Calculated properties

We ran r²SCAN+rVV10 on HCl-dosed m-HfO₂(-111), initially clean, at an uptake of 10.7 HCl nm⁻² (cell area 1.31 nm²) (remark: a rebuilt layer, which a real surface needn't reach; from a provisional projection) and found that its initial-state average ICOHP of the back bonds to Hf left unbroken, for surface O that gains 1 added H neighbours is -4.78 eV and its final-state average ICOHP of the unbroken back bonds to Hf of surface O atoms having 1 added H neighbors is -4.17 eV.